Calculated properties

cubic Y2O3(110) deposited on tetragonal Ga2AsP(112) [zincblende (110)] by r²SCAN+rVV10 => work of separation 1.52 J/m², shortest distance across 1.90 Å, interface dipole -2.57 eV
Pt3Ni on top of HfO2 by r²SCAN with HSE06 band edges (remark: a learned potential made the glass; doubtful) => hole barrier 2.90 eV